formula; symmetry; system; functional; remark; result
pristine Pt(111) compared to a-HfO2 with a surface OH density of 6.7 per nm²; -; "initial uptake of tetrakis(dimethylamido)hafnium after the inhibitor (dimethylamino)trimethylsilane (100 Pa; a layer with a one-molecule gap in each cell wherever it stays), precursor gas at 10 Pa"; transition-state theory on r2SCAN+rVV10 (no better than guessing on published processes); "this method missed its lab check on sticking probabilities; first steps on ideal surfaces, not a film's selectivity; one patch of a glass that a learned potential made; this approach missed its lab check on selectivity; uptake on HfO2 is rough; uptake on Pt(111) may be too high"; "log10 of the Pt(111)/HfO2 uptake rate ratio at 150 °C 0.0; log10 of the Pt(111)/HfO2 uptake rate ratio at 250 °C 0.0"
the gas-phase reaction Ge(iPr-fmd)2 → Ge(iPr-fmd) + iPr-fmd; -; iPr-fmd: N,N'-diisopropylformamidinato; a collision-limit estimate on r2SCAN-D4//PBE0-D3(BJ); not checked against measurements; "maximum possible log10 k∞ at 200 °C, k∞ in s⁻¹ -9.0; maximum possible log10 k∞ at 300 °C, k∞ in s⁻¹ -3.6; maximum possible log10 k∞ at 400 °C, k∞ in s⁻¹ 0.2"
PtSi (111); Pnma; outer planes as cut: Pt/Si/Pt/Si2 at depths of 0.0/0.8/1.1/1.2 Å, axes: 5.7 × 3.6 × 6.0 Å; RPBE//rev-vdW-DF2; not checked against measurements; surface energy σ 1.00 J/m²
cleavage of the Si–O bond by aqueous H2PO4⁻ in the Si(OSiH3)F2-OSiH3 cluster model of SiO2; -; 3 added explicit waters, c(etchant) = 1 mol/L, along the associative path; r2SCAN-D4/SMD//B3LYP-D4; this method missed its lab check; "largest free energy barrier at 25 °C measured from the reactants or any preceding minimum 38.8 kJ mol⁻¹; log10(k_Eyring/s⁻¹) per bond at 25 °C with 1 mol/L etchant 6.0"
tetragonal P42/nmc ZrO2 with La substituting 12.5% of the cation sites and F substituting 6.25% of the anion sites; -; fully relaxed, single Zr28La4O60F4 SQS; DFT (PBEsol); "not checked against measurements; the tetragonal cell is distorted, and is tetragonal only on average"; one third of the trace of the optical dielectric tensor 5.32
CH3CH2CH* dissociation to CH3CH2C* + H* on Ni-terminated δ-Ni2Si(100) (cell axes ordered b < a < c); -; -; harmonic transition-state theory on RPBE//rev-vdW-DF2; -; "log₁₀ of the forward rate constant kf (s⁻¹) at 200 °C 5.5; log₁₀ of the forward rate constant kf (s⁻¹) at 300 °C 6.8; log₁₀ of the forward rate constant kf (s⁻¹) at 400 °C 7.7; log10 of the backward rate constant in site⁻¹ s⁻¹ at 300 °C and unit coverages 9.6"
bare Co(0001) slab; -; (benzene)(1,3-cyclohexadiene)ruthenium adsorbed, lateral cell area 0.84 nm², under 10 Pa of gas; transition-state theory on r2SCAN+rVV10; "crowded by its periodic images; the adsorbed molecule has a nearly broken bond"; log10 of the equilibrium fractional coverage by the intact molecule at 250 °C, ignoring reactions 0.0
reaction SiN(CH3)2* → N(CH3)2* + Si* on Si-terminated HfSi(210) (axes b < c < a); -; -; RPBE//rev-vdW-DF2; not checked against measurements; ΔrE for separately adsorbed species 0.10 eV
amorphous oxide of In and Zn in the atomic ratio 1:1; -; "In atom (neighbours O at 2.11, 2.15, 2.25 and 2.31 Å; H at 1.80 Å; nearest metal Zn at 3.06 Å; 1.8 Å from the defect) at an O vacancy holding one H (charge -1; as H on metal; the missing O was bonded to 2 In and 1 Zn; nearest metals In at 1.9 Å, Zn at 2.1 Å, In at 2.2 Å, In at 3.2 Å and Zn at 3.6 Å)"; DFT (r2SCAN); "not checked against measurements; a learned potential made the glass; the structure isn't a minimum in HSE06; it may ionize in a larger cell; metals trap two of the electrons, and in HSE06 such forms are almost never as stable as charge +1; without the cell's charged background, about 0.2 eV higher per unit of positive charge; with the core hole its sign may differ"; "initial-state In 1s core-level shift (CLS) from the mean In binding energy in the defect-free film 0.70 eV; defect-induced initial-state shift in the In 1s binding energy of the same atom 0.38 eV"
HfCl4 on unpassivated Si(111) (2×2) with adatoms and rest atoms; -; adsorbed without dissociation, 0.65/nm²; r2SCAN+rVV10; "this method missed its lab check; partly dissociated, with a bond stretched by over 18%; at best metastable, as a reacted form is lower in r2SCAN+rVV10"; binding energy to the surface (negative if bound) -1.22 eV
4H-SiC; -; (O_i + V_Si) complex, 4H polytype, charge -1, spin 1/2, on the hexagonal site of Si, about Cs symmetry, nucleus: Si with 4 C at 1.82 to 1.89 Å, 1.82 Å from the atom with the most spin, mean of 2 alike; r2SCAN on HSE06 geometries; the isotropic part lacks core polarization; "²⁹Si isotropic hyperfine coupling constant 31.7 MHz; silicon-29 dipolar hyperfine coupling constant (A∥ − A_iso)/2 0.69 MHz"
otherwise H-covered Si(001)-2×1; -; reaction Si2H6(g) → SiH3* + SiH3* (dissociative adsorption) at neighbouring atoms of two dimers in one row (bare Ge and bare Ge), 2.36 nm² cell; rev-vdW-DF2//r2SCAN+rVV10; not checked against measurements; "precursor-state adsorption energy before reaction (negative = bound) -0.46 eV; E_rxn (product vs. separated reactants) -2.30 eV"
a 5-layer stack of WS2 in AbA BaB AcA CbC BcB stacking; -; sites lettered from the bottom, anions in capitals; r2SCAN+rVV10; not checked against measurements; calculated bandgap 1.22 eV
amorphous oxide of Ga and Zn in the atomic ratio 1:1; -; Zn atom (bonded to 4 O at 1.87 to 1.97 Å), pristine, quenched model 1; LAK on r2SCAN geometries; "such values missed their lab check; a learned potential made the glass"; electric quadrupole interaction constant C_Q(⁶⁷Zn) -19.0 MHz
Cl2 on unpassivated, bare Cu(111); -; coverage 1.14 per nm², reacted: split into 2 × Cl (on Cu), 1 Cl-Cl bond opened; rev-vdW-DF2; the same calculation in r2SCAN+rVV10 missed its lab check; reaction energy for chemisorption from the gas, with reaction at the surface (negative = exothermic) -3.96 eV
F-terminated m-HfO2(-111) (18.3 F nm⁻²); -; reaction Hf* + F* + HNMe2(g) → Hf(NMe2)* + HF(g) at a top Hf atom (originally bonded to already come out onto the surface, 6.3 Å from its site, and has 6 F), reconstructed surface, 1.31 nm² cell; r2SCAN+rVV10; "not checked against measurements; the surface has many rebuilt forms, and lower ones may exist; the surface is metastable, as it has a lower form"; ΔE of ligand uptake 0.95 eV
O-vacancy defect near the interface of an amorphous SiO2 film on amorphous InGaZnO4; -; 1.3 Å into the amorphous InGaZnO4 from interface 1, total charge 0, reaction: the O vacancy + H2 → 2 H on its cations; r2SCAN+rVV10 + transition-state theory with a kT/h prefactor; "one path at one site in one model; not checked against measurements"; "decadic logarithm of the forward rate constant in 1/s, corrected for zero-point energy, at 125 °C 5.5; decadic logarithm of the forward rate constant in 1/s, corrected for zero-point energy, at 400 °C 8.8; zero-point-corrected log10 of the reverse reaction rate in s⁻¹ at 125 °C 2.8; zero-point-corrected log10 of the reverse reaction rate in s⁻¹ at 400 °C 7.2"
CoSi2(111) without adsorbates, its outer trilayer consisting of one Co plane between two Si planes; -; "C atom (bonded to 2 H, N and C; one of 4 alike) of intact adsorbed Zr(NEtMe)4, adsorbed at a surface density of 0.91 × 10¹⁴ per cm²"; RPBE ΔSCF on r2SCAN+rVV10 geometries; not checked against measurements; core-level C 1s binding-energy shift (relative to C bonded to 2 H, N and C in gaseous Zr(NEtMe)4, after adding the adsorbate-free surface's work function) 0.04 eV
β-Si3N4(0001) with NH2 and NH coverages of 6.0 and 6.0 nm⁻²; -; "band of the antisymmetric N-H stretch of hydrogen-bonded NH2 bonded to Si (the lower in wavenumber of 2 such; 3 modes per cell) at the reacting site after the step N-MoF5* + N2H4 → N-MoF4(NHNH2)* + HF (earlier: MoF6 binds at N-H and loses F as HF; one surface proton had also moved), simulation cell of 1.5 nm²"; DFT (PBEsol); the product may have lower forms; ⟨d⟩ of the stretching bonds 1.026 Å
transfer of one hydrogen atom from adsorbed Mo(NH2)F to the Mo/N-terminated β-Mo2N(001) surface to leave adsorbed Mo(NH)F; -; -; RPBE//rev-vdW-DF2; this method puts whole depositions too far uphill; ΔrE for separately adsorbed species -0.11 eV
cubic CaF2; -; point defect As_Ca; DFT (r2SCAN); -; unpaired electron count at charge -4 1
O-covered Mo(110) (0.50 ML, threefold sites, 2×1); -; "surface Mo atom (bonded to 2 O and 10 Mo, and to O of the adsorbate; 1.1 Å below the adsorbate-free surface's top heavy atom) beside intact adsorbed RuCpEt(CO)2, adsorbed at a surface density of 0.89 × 10¹⁴ per cm²"; r2SCAN on r2SCAN+rVV10 geometries; -; "Mo Bader charge (ground state) 0.75 e; atoms-in-molecules (AIM) charge on Mo with the core vacancy present and its charge counted 0.29 e"
rutile TiO2 codoped with 1 Mg_Ti and 2 F_O per 16 f.u.; -; most stable configuration found, fully relaxed, C2/m symmetry, ideal rutile axes, a ≤ b; DFT (LDA); not checked against measurements; "a 4.564 Å; unit cell parameter b 4.564 Å; cell parameter along the c axis 2.924 Å; formula-unit volume 30.45 Å³; maximum deviation of the cell angles from 90° 0.5 °"
isolated slab with 8 metal-atom layers built from bulk P42/nmc Hf0.5Zr0.5O2 in the (112) orientation; -; 3.6 x 3.6 x 5.2 Å reference cell for hkl, interleaved Hf and Zr planes, top and bottom surfaces each with 2 H2O adsorbed per 37 Å² cell; r2SCAN+rVV10; "not checked against measurements; it may have no barrier to the lower form; sensitive to the arrangement of H; only metastable; the k-mesh can miss a band edge"; "mean ionization potential (IP) of the top and bottom surfaces 6.80 eV; average electron affinity (EA) of the top and bottom surfaces 2.36 eV; calculated bandgap (counting any surface states) 4.44 eV"